| formula | space group | method | largest persistent d-electron local moment in the paramagnet [μ_B] | largest instantaneous d-shell magnetic moment [μ_B] | mass enhancement m*/m |
|---|---|---|---|---|---|
| CoRhMg$_{2}$Sb$_{2}$ | Ibam | PBEsol+DMFT | 0.632 | 1.440 | 1.822 |